Computed values

amorphous SiO2 with 4.1 OH per nm², carrying the product of O-H* + Mo(cht)(CO)3 → O-Mo(CO)3(cht·H)*, reaction Mo(CO)3(cht·H)* + H2 → MoH(CO)3(cht·H)* + H* (with that H on an atom that held the fragment), 1.45 nm² cell; r2SCAN+rVV10 (remark: not checked against measurements; a lower path may exist; one patch of a glass that a learned potential made; the reference surface relaxed to a lower form; the slab has a lower form); transition-state energy (relative to the separated reactants) 1.21 eV
bare (001) surface of the monoclinic polymorph of WO₃, ordered monolayer of the amine C10H6F17N (R-NH2 → RNH2*, R = 1H,1H,2H,2H-perfluorodecyl), packing density 3.69 molecules/nm², 2 per supercell; rev-vdW-DF2; number of gauche bonds in the tails 0 per cell; mean number of bonds to the surface 1 per molecule; mean bond length from the molecule's N to the surface's W 2.35 Å
amorphous InGaZnO₄ with a low mass density of 5.24 g cm⁻³, O atom (bonded to 1 In, 2 Ga and 1 Zn; 3.69 Å from the defect) at an O vacancy (charge 0; the missing O was bonded to 1 Ga and 2 Zn; nearest metals Zn at 1.4 Å, Zn at 1.6 Å, Ga at 1.6 Å, Zn at 3.5 Å and Ga at 3.6 Å); r2SCAN (remark: such values missed their lab check; a learned potential made the glass); quadrupole coupling C_Q of ¹⁷O 3.85 MHz; field-gradient asymmetry η 0.59
normal Zn-O bond near the interface of a-SiO₂ on a-InGaZnO₄, 0.6 Å into the amorphous SiO2 from interface 1, total charge 0, reaction: Zn-O + H2O → Zn-OH + H-O; r2SCAN + harmonic transition-state theory (remark: one path at one site in one model; the bonds that change differ from those named; only H's modes are counted, with one too many at the saddle; no tunnelling; not checked against measurements); kinetic isotope effect on the forward rate, hydrogen over deuterium (at 125 °C) 1.9; kinetic isotope effect on the forward rate, hydrogen over deuterium (at 400 °C) 1.5; kinetic isotope effect on the reverse rate, hydrogen over deuterium (at 125 °C) 1.8; kinetic isotope effect on the reverse rate, hydrogen over deuterium (at 400 °C) 1.4
surface reaction Ta(CH₃)Cl* → TaCl* + CH₃* on the N termination of ε-phase TaN(101̄1); harmonic transition-state theory on r2SCAN+rVV10//rev-vdW-DF2 (remark: the same calculation in rev-vdW-DF2 missed its lab check on barriers); log10 of the forward rate constant in s⁻¹ (200 °C) 7.3; log10 of the forward rate constant in s⁻¹ (300 °C) 8.3; log10 of the forward rate constant in s⁻¹ (400 °C) 9.0; log10 of the backward rate constant in s⁻¹ (300 °C, per site at unit coverages) 7.8
monoclinic (P21/c) HfO2 with Si on 6.25% of the cation sites and Ce on 6.25% of the cation sites, stress-free, one quasi-random Hf28Si2Ce2O64 cell; PBEsol (remark: not checked against measurements); mean optical permittivity 4.99
HBr on mono-F-terminated Si(100)-(2×1), both dimer atoms carrying one F each, molecularly adsorbed at 0.85 per nm²; r2SCAN+rVV10; net Bader charge on the adsorbate 0.05 e; vacuum level shift on adsorption -0.23 eV
gas-phase reaction Ge2H6 + H2O → GeH2(GeH3)(OH) + H2; transition-state theory on CCSD(T)//PBE0-D3(BJ) (remark: not checked against measurements; the barrier from the reactants' complex may be much higher); log10 of the rate per molecule in s⁻¹ under 100 Pa of the co-reactant (200 °C) -19.8; log10 of the rate per molecule in s⁻¹ under 100 Pa of the co-reactant (300 °C) -15.7; log10 of the rate per molecule in s⁻¹ under 100 Pa of the co-reactant (400 °C) -12.8
amorphous HfO2 on monolayer WS2, model's 2 Hf atoms bonded to five O in the amorphous HfO2 in a stack; PBEsol on HSE06+D3(BJ) geometries (remark: atoms' shifts narrowly missed their lab check; one small model of the interface; the frozen core made Hf's shifts 21% too large in test molecules); mean initial-state Hf 4f binding-energy shift (relative to the mean line inside the amorphous HfO2) -0.28 eV; lowest initial-state Hf 4f binding-energy shift (relative to the mean line inside the amorphous HfO2) -0.37 eV; highest initial-state Hf 4f binding-energy shift (relative to the mean line inside the amorphous HfO2) -0.18 eV
Cl atom transfer from adsorbed MoCl₂ to the Si-terminated (112) surface of tetragonal MoSi₂, leaving MoCl*; optB88-vdW//rev-vdW-DF2 (remark: the same calculation in rev-vdW-DF2 missed its lab check); activation barrier from the adsorbed reactant 0.68 eV
amorphous HfF4, reaction Hf* + 4 F* + 4 HI(g) → Hf vacancy + HfI4(g) + 4 HF(g) at a top Hf atom (originally bonded to 6 F), 1.39 nm² cell; RPBE//r2SCAN+rVV10 (remark: r2SCAN+rVV10 missed its lab check on which materials etch; one site of one small amorphous model); overall reaction energy per atom removed 2.19 eV
product complex for the gas-phase ligand-exchange reaction RuOF₄ + AlH₃ → RuH(O)F₃ + AlH₂F, singlet spin state; ωB97X-D3(BJ); Ru-F distance (bond that the reaction breaks) 2.17 Å; Ru-F Mayer bond order (bond that the reaction breaks) 0.34; Al-H distance (bond that the reaction breaks) 3.09 Å; Al-H Mayer bond order (bond that the reaction breaks) 0.00; Ru-H distance (bond that the reaction forms) 1.56 Å; Ru-H Mayer bond order (bond that the reaction forms) 0.88
bare Rh(111) slab, C atom (bonded to 3 H and N; one of 4 alike) of intact adsorbed SiMe2(NMe2)2, surface coverage 1.01 nm⁻²; PBEsol ΔSCF on r2SCAN+rVV10 geometries (remark: its lab check passed, but had no case like this); core-level C 1s binding energy (from the Fermi level, calibrated to one measured line) 285.54 eV
In-Ga-Zn oxide (amorphous, 4:1:1 metal atomic ratio), In atom (bonded to 5 O; 3.80 Å from the defect) at interstitial H (charge -1; as H on metal; nearest metals Zn at 1.8 Å, In at 1.8 Å, In at 2.8 Å, Ga at 2.9 Å and In at 3.0 Å); LAK on r2SCAN geometries (remark: such values missed their lab check, which had only other elements; a learned potential made the glass; usually not the lowest form at this charge); quadrupole coupling C_Q of ¹¹⁵In 314 MHz
one H substituting for O in amorphous In-Ga-Zn oxide (In:Ga:Zn = 1:1:2), averaged over 3 sites coordinated by 1 Ga and 2 Zn, EF at the CBM, referenced to ½O₂ and ½H₂; HSE06 (remark: a learned potential made the glass; not checked against measurements); formation energy (charge +1) 3.07 eV
a-In-Ga-Zn-O (In:Ga:Zn = 1:4:1) containing an H_i defect, site-averaged, EF at the CBM, relative to ½H₂; HSE06 (remark: a learned potential made the glass; not checked against measurements); formation energy (charge +1) -0.29 eV; formation energy (charge -1, counting only the hydride at -1) 0.85 eV